## amorphous InGaZnO4 of low density (5.53 g/cm³), O atom (bonded to 2 In, 1 Ga and 1 Zn; 3.93 Å from the defect) at an O vacancy holding one H (charge -1; as H on metal; the missing O was bonded to 2 In and 1 Zn; nearest metals Zn at 1.7 Å, In at 1.7 Å, In at 2.3 Å, Zn at 3.2 Å and In at 3.3 Å)
DFT (r2SCAN) results
remark: not checked against measurements; a learned potential made the glass; metals trap two of the electrons, and in HSE06 such forms are almost never as stable as charge +1; without the cell's charged background, about 0.2 eV higher per unit of positive charge; with the core hole its sign may differ
initial-state O 1s core-level binding energy shift relative to the O average in the defect-free film: 0.66 eV
O 1s binding energy shift in the initial-state approximation, relative to the same atom without the defect: -0.05 eV

## a-In–Ga–Zn–O with cation ratio In:Ga:Zn = 3:1:2, O atom (bonded to 2 In and 1 Ga; 2.75 Å from the defect) at interstitial H (charge +1; as a hydroxyl; nearest metals Zn at 2.4 Å, In at 2.5 Å, Ga at 2.6 Å, Ga at 2.9 Å and In at 2.9 Å)
DFT (r2SCAN) results
remark: not checked against measurements; a learned potential made the glass; includes a lasting rearrangement of the glass; without the cell's charged background, about 0.2 eV higher per unit of positive charge; with the core hole its sign may differ
initial-state O 1s core-level binding energy shift relative to the O average in the defect-free film: -0.17 eV
O 1s binding energy shift in the initial-state approximation, relative to the same atom without the defect: 0.09 eV

## amorphous Ga-Zn mixed oxide with a molar Ga-to-Zn ratio of 1:5, O atom (bonded to 4 Zn; 3.91 Å from the defect) at interstitial H (charge +1; as a hydroxyl; nearest metals Zn at 2.4 Å, Zn at 2.5 Å, Zn at 2.5 Å, Zn at 2.6 Å and Zn at 2.6 Å)
DFT (r2SCAN) results
remark: not checked against measurements; a learned potential made the glass; without the cell's charged background, about 0.2 eV higher per unit of positive charge; with the core hole its sign may differ
initial-state O 1s core-level binding energy shift relative to the O average in the defect-free film: 0.19 eV
O 1s binding energy shift in the initial-state approximation, relative to the same atom without the defect: 0.09 eV

## a-In–Ga–Zn–O with cation ratio In:Ga:Zn = 3:2:1, O atom (bonded to 2 In and 1 Ga; 3.96 Å from the defect) at interstitial H (charge -1; as H on metal; nearest metals In at 1.7 Å, Zn at 2.8 Å, In at 3.1 Å, Ga at 3.2 Å and Ga at 3.2 Å)
DFT (r2SCAN) results
remark: not checked against measurements; a learned potential made the glass; usually not the lowest form at this charge; without the cell's charged background, about 0.2 eV higher per unit of positive charge; with the core hole its sign may differ
initial-state O 1s core-level binding energy shift relative to the O average in the defect-free film: 0.23 eV
O 1s binding energy shift in the initial-state approximation, relative to the same atom without the defect: -0.11 eV

## a-In–Ga–Zn–O with cation ratio In:Ga:Zn = 1:1:2, O atom (bonded to 1 In and 3 Zn; 3.37 Å from the defect) at interstitial H (charge +1; as a hydroxyl; nearest metals Ga at 2.5 Å, Zn at 2.6 Å, Zn at 2.6 Å, Ga at 2.7 Å and In at 2.7 Å)
DFT (r2SCAN) results
remark: not checked against measurements; a learned potential made the glass; without the cell's charged background, about 0.2 eV higher per unit of positive charge; with the core hole its sign may differ
initial-state O 1s core-level binding energy shift relative to the O average in the defect-free film: -0.27 eV
O 1s binding energy shift in the initial-state approximation, relative to the same atom without the defect: 0.01 eV

## a-In–Ga–Zn–O with cation ratio In:Ga:Zn = 5:1:6, O atom (bonded to 4 Zn; 3.39 Å from the defect) at an O vacancy holding one H (charge +1; as H on metal; the missing O was bonded to 2 In and 2 Zn; nearest metals Zn at 2.0 Å, In at 2.3 Å, Zn at 2.4 Å, In at 2.5 Å and Zn at 2.9 Å)
DFT (r2SCAN) results
remark: not checked against measurements; a learned potential made the glass; without the cell's charged background, about 0.2 eV higher per unit of positive charge; with the core hole its sign may differ
initial-state O 1s core-level binding energy shift relative to the O average in the defect-free film: 0.12 eV
O 1s binding energy shift in the initial-state approximation, relative to the same atom without the defect: 0.26 eV

## a-In–Ga–Zn–O with cation ratio In:Ga:Zn = 2:1:1, O atom (bonded to 2 In and 1 Ga; 2.94 Å from the defect) at an O vacancy holding two H (charge 0; as two H on metals; the missing O was bonded to 4 In; nearest metals In at 1.9 Å, In at 2.4 Å, In at 2.6 Å, In at 3.5 Å and In at 3.6 Å)
DFT (r2SCAN) results
remark: not checked against measurements; a learned potential made the glass; includes a lasting rearrangement of the glass; with the core hole its sign may differ
initial-state O 1s core-level binding energy shift relative to the O average in the defect-free film: 0.02 eV
O 1s binding energy shift in the initial-state approximation, relative to the same atom without the defect: 0.03 eV

## amorphous In-Zn mixed oxide with a molar In-to-Zn ratio of 1:1, O atom (bonded to 2 In and 1 Zn; to 3 In and 1 Zn without the defect; 1.60 Å from the defect) at interstitial H (charge +1; as a hydroxyl; nearest metals In at 2.3 Å, Zn at 2.5 Å, In at 2.6 Å, In at 2.6 Å and In at 2.9 Å)
DFT (r2SCAN) results
remark: not checked against measurements; a learned potential made the glass; without the cell's charged background, about 0.2 eV higher per unit of positive charge; with the core hole its sign may differ
initial-state O 1s core-level binding energy shift relative to the O average in the defect-free film: -0.20 eV
O 1s binding energy shift in the initial-state approximation, relative to the same atom without the defect: 0.01 eV

## a-In–Ga–Zn–O with cation ratio In:Ga:Zn = 4:2:3, O atom (bonded to 2 In and 1 Ga; 3.70 Å from the defect) at interstitial H (charge +1; as a hydroxyl; nearest metals Zn at 2.3 Å, In at 2.4 Å, Ga at 2.5 Å, Zn at 2.7 Å and In at 3.0 Å)
DFT (r2SCAN) results
remark: not checked against measurements; a learned potential made the glass; includes a lasting rearrangement of the glass; without the cell's charged background, about 0.2 eV higher per unit of positive charge; with the core hole its sign may differ
initial-state O 1s core-level binding energy shift relative to the O average in the defect-free film: -0.36 eV
O 1s binding energy shift in the initial-state approximation, relative to the same atom without the defect: 0.01 eV

## amorphous In-Zn mixed oxide with a molar In-to-Zn ratio of 5:1, O atom (neighbours In at 2.09 Å (which has 4 O), In at 2.13 Å (4 O), In at 2.26 Å (6 O), In at 2.34 Å (6 O); 2.61 Å from the defect) at an O vacancy (charge +2; the missing O was bonded to 3 In and 1 Zn; nearest metals Zn at 2.5 Å, In at 2.6 Å, In at 2.7 Å, In at 2.7 Å and In at 3.0 Å)
DFT (r2SCAN) results
remark: not checked against measurements; a learned potential made the glass; without the cell's charged background, about 0.2 eV higher per unit of positive charge; with the core hole its sign may differ
initial-state O 1s core-level binding energy shift relative to the O average in the defect-free film: 0.88 eV
O 1s binding energy shift in the initial-state approximation, relative to the same atom without the defect: 0.67 eV

## amorphous Ga2O3 (a-Ga2O3), O atom (bonded to 3 Ga; 3.10 Å from the defect) at interstitial H (charge -1; as a hydroxyl; nearest metals Ga at 2.2 Å, Ga at 2.7 Å, Ga at 3.0 Å, Ga at 3.2 Å and Ga at 3.3 Å)
DFT (r2SCAN) results
remark: not checked against measurements; a learned potential made the glass; metals trap two of the electrons, and in HSE06 such forms are almost never as stable as charge +1; includes a lasting rearrangement of the glass; without the cell's charged background, about 0.2 eV higher per unit of positive charge; with the core hole its sign may differ
initial-state O 1s core-level binding energy shift relative to the O average in the defect-free film: 0.14 eV
O 1s binding energy shift in the initial-state approximation, relative to the same atom without the defect: -0.52 eV

## amorphous In-Ga-Zn oxide (In:Ga:Zn = 2:2:1), O atom (bonded to 1 In, 1 Ga and 2 Zn; to 1 Ga and 2 Zn without the defect; 3.06 Å from the defect) at interstitial H (charge +1; as a hydroxyl; nearest metals Zn at 2.3 Å, Zn at 2.5 Å, In at 2.7 Å, Ga at 2.9 Å and Ga at 3.0 Å)
DFT (r2SCAN) results
remark: not checked against measurements; a learned potential made the glass; includes a lasting rearrangement of the glass; without the cell's charged background, about 0.2 eV higher per unit of positive charge; with the core hole its sign may differ
initial-state O 1s core-level binding energy shift relative to the O average in the defect-free film: 0.07 eV
O 1s binding energy shift in the initial-state approximation, relative to the same atom without the defect: 0.62 eV

## a-In–Ga–Zn–O with cation ratio In:Ga:Zn = 1:2:1, O atom (bonded to 2 Ga and 1 Zn; 3.11 Å from the defect) at an O vacancy holding two H (charge +2; as one H on metal and a hydroxyl; the missing O was bonded to 1 Ga and 3 Zn; nearest metals Zn at 1.8 Å, Zn at 1.9 Å, Zn at 2.1 Å, Ga at 2.4 Å and In at 3.4 Å)
DFT (r2SCAN) results
remark: not checked against measurements; a learned potential made the glass; without the cell's charged background, about 0.2 eV higher per unit of positive charge; with the core hole its sign may differ
initial-state O 1s core-level binding energy shift relative to the O average in the defect-free film: -0.11 eV
O 1s binding energy shift in the initial-state approximation, relative to the same atom without the defect: 0.53 eV

## amorphous In-Ga mixed oxide with a molar In-to-Ga ratio of 3:1, O atom (bonded to 4 In; 3.27 Å from the defect) at an O vacancy (charge 0; the missing O was bonded to 3 In; nearest metals In at 1.7 Å, In at 2.0 Å, In at 2.1 Å, In at 3.7 Å and In at 3.7 Å)
DFT (r2SCAN) results
remark: not checked against measurements; a learned potential made the glass; the structure isn't a minimum in HSE06; it may ionize in a larger cell; with the core hole its sign may differ
initial-state O 1s core-level binding energy shift relative to the O average in the defect-free film: 0.14 eV
O 1s binding energy shift in the initial-state approximation, relative to the same atom without the defect: 0.00 eV

## amorphous In-Ga mixed oxide with a molar In-to-Ga ratio of 1:1, O atom (bonded to 1 In and 2 Ga; 3.74 Å from the defect) at interstitial H (charge -1; as H on metal; nearest metals Ga at 1.6 Å, In at 1.8 Å, Ga at 3.3 Å, In at 3.3 Å and In at 3.5 Å)
DFT (r2SCAN) results
remark: not checked against measurements; a learned potential made the glass; usually not the lowest form at this charge; includes a lasting rearrangement of the glass; without the cell's charged background, about 0.2 eV higher per unit of positive charge; with the core hole its sign may differ
initial-state O 1s core-level binding energy shift relative to the O average in the defect-free film: 0.06 eV
O 1s binding energy shift in the initial-state approximation, relative to the same atom without the defect: 0.04 eV

## amorphous In-Zn mixed oxide with a molar In-to-Zn ratio of 1:3, O atom (neighbours Zn at 1.91 Å (which has 3 O), Zn at 2.01 Å (4 O), Zn at 2.08 Å (4 O), Zn at 2.11 Å (4 O), Zn at 2.47 Å (5 O)), quenched, defect-free, sample ID 3
DFT (r2SCAN) results
remark: not checked against measurements; a learned potential made the glass
initial-state O 1s core-level binding energy shift relative to the O average in the defect-free film: 0.11 eV

## amorphous Ga-Zn oxide (Ga:Zn = 2:1), O atom (bonded to 3 Ga; 3.99 Å from the defect) at interstitial H (charge -1; as H on metal; nearest metals Ga at 1.7 Å, Ga at 1.8 Å, Ga at 3.2 Å, Ga at 3.3 Å and Ga at 3.6 Å)
DFT (r2SCAN) results
remark: not checked against measurements; a learned potential made the glass; usually not the lowest form at this charge; includes a lasting rearrangement of the glass; without the cell's charged background, about 0.2 eV higher per unit of positive charge; with the core hole its sign may differ
initial-state O 1s core-level binding energy shift relative to the O average in the defect-free film: -0.03 eV
O 1s binding energy shift in the initial-state approximation, relative to the same atom without the defect: -0.11 eV

## amorphous In-Zn mixed oxide with a molar In-to-Zn ratio of 1:2, O atom (bonded to 1 In and 2 Zn; to 1 In and 3 Zn without the defect; 2.70 Å from the defect) at interstitial H (charge -1; as a hydroxyl; nearest metals Zn at 2.5 Å, Zn at 2.5 Å, Zn at 2.6 Å, Zn at 2.6 Å and In at 2.7 Å)
DFT (r2SCAN) results
remark: not checked against measurements; a learned potential made the glass; it may ionize in a larger cell; metals trap two of the electrons, and in HSE06 such forms are almost never as stable as charge +1; without the cell's charged background, about 0.2 eV higher per unit of positive charge; with the core hole its sign may differ
initial-state O 1s core-level binding energy shift relative to the O average in the defect-free film: -0.37 eV
O 1s binding energy shift in the initial-state approximation, relative to the same atom without the defect: -0.52 eV

## amorphous In-Ga-Zn oxide (In:Ga:Zn = 10:1:1), O atom (bonded to 3 In and 1 Zn; 3.36 Å from the defect) at interstitial H (charge -1; as H on metal; nearest metals In at 1.8 Å, In at 2.0 Å, Ga at 3.2 Å, In at 3.3 Å and Zn at 3.5 Å)
DFT (r2SCAN) results
remark: not checked against measurements; a learned potential made the glass; usually not the lowest form at this charge; without the cell's charged background, about 0.2 eV higher per unit of positive charge; with the core hole its sign may differ
initial-state O 1s core-level binding energy shift relative to the O average in the defect-free film: -0.37 eV
O 1s binding energy shift in the initial-state approximation, relative to the same atom without the defect: -0.06 eV

## a-In–Ga–Zn–O with cation ratio In:Ga:Zn = 1:3:6, O atom (bonded to 1 In and 3 Zn; 3.09 Å from the defect) at an O vacancy holding one H (charge +1; as H on metal; the missing O was bonded to 1 Ga and 3 Zn; nearest metals Zn at 1.7 Å, Zn at 1.9 Å, Zn at 2.2 Å, Ga at 2.9 Å and Zn at 2.9 Å)
DFT (r2SCAN) results
remark: not checked against measurements; a learned potential made the glass; without the cell's charged background, about 0.2 eV higher per unit of positive charge; with the core hole its sign may differ
initial-state O 1s core-level binding energy shift relative to the O average in the defect-free film: -0.10 eV
O 1s binding energy shift in the initial-state approximation, relative to the same atom without the defect: -0.29 eV

## a-In–Ga–Zn–O with cation ratio In:Ga:Zn = 2:1:2, O atom (bonded to 3 In and 1 Zn; 3.04 Å from the defect) at an O vacancy (charge 0; the missing O was bonded to 3 In and 1 Ga; nearest metals Ga at 1.8 Å, In at 2.0 Å, In at 2.4 Å, In at 2.5 Å and Ga at 3.5 Å)
DFT (r2SCAN) results
remark: not checked against measurements; a learned potential made the glass; with the core hole its sign may differ
initial-state O 1s core-level binding energy shift relative to the O average in the defect-free film: 0.08 eV
O 1s binding energy shift in the initial-state approximation, relative to the same atom without the defect: -0.03 eV

## a-In–Ga–Zn–O with cation ratio In:Ga:Zn = 5:1:3, O atom (bonded to 2 In and 1 Ga; 3.22 Å from the defect) at an O vacancy (charge +2; the missing O was bonded to 3 In and 1 Zn; nearest metals In at 2.3 Å, In at 2.7 Å, Zn at 2.7 Å, In at 2.8 Å and In at 3.4 Å)
DFT (r2SCAN) results
remark: not checked against measurements; a learned potential made the glass; includes a lasting rearrangement of the glass; without the cell's charged background, about 0.2 eV higher per unit of positive charge; with the core hole its sign may differ
initial-state O 1s core-level binding energy shift relative to the O average in the defect-free film: 0.03 eV
O 1s binding energy shift in the initial-state approximation, relative to the same atom without the defect: 0.15 eV

## amorphous In-Ga-Zn oxide (In:Ga:Zn = 2:3:1), O atom (bonded to 2 Ga and 1 Zn; 2.74 Å from the defect) at an O vacancy (charge 0; the missing O was bonded to 1 In and 2 Ga; nearest metals In at 1.4 Å, Ga at 2.0 Å, Ga at 2.5 Å, Zn at 3.5 Å and Ga at 3.5 Å)
DFT (r2SCAN) results
remark: not checked against measurements; a learned potential made the glass; with the core hole its sign may differ
initial-state O 1s core-level binding energy shift relative to the O average in the defect-free film: -0.23 eV
O 1s binding energy shift in the initial-state approximation, relative to the same atom without the defect: 0.34 eV

## amorphous In-Ga mixed oxide with a molar In-to-Ga ratio of 1:5, O atom (bonded to 3 Ga; 3.21 Å from the defect) at interstitial H (charge -1; as a hydroxyl; nearest metals Ga at 2.6 Å, Ga at 2.6 Å, Ga at 2.7 Å, Ga at 2.8 Å and Ga at 2.8 Å)
DFT (r2SCAN) results
remark: not checked against measurements; a learned potential made the glass; metals trap two of the electrons, and in HSE06 such forms are almost never as stable as charge +1; includes a lasting rearrangement of the glass; without the cell's charged background, about 0.2 eV higher per unit of positive charge; with the core hole its sign may differ
initial-state O 1s core-level binding energy shift relative to the O average in the defect-free film: 0.12 eV
O 1s binding energy shift in the initial-state approximation, relative to the same atom without the defect: 0.34 eV